HgMnTe2 (P-4m2) (-0.75% biaxial strain in the (001) plane) was studied in MACE-MPA-0 (machine-learned potential), where its mean atomic volume equals 34.6 Å3/atom. Within PBEsol, MoZrN2 (P-3m1) is found to have a lowest q = 0 optical phonon frequency ν_opt (minus sign if imaginary) of 178.6 cm^-1. Within PBE, Na2S (P63/mmc) is found to have a computed smallest direct gap of 1.687 eV. Within PBEsol, calcite-type AlBO3 (R-3c) (remark: without LO-TO splitting) is found to have a top zone-centre optical mode of 1246 cm^-1.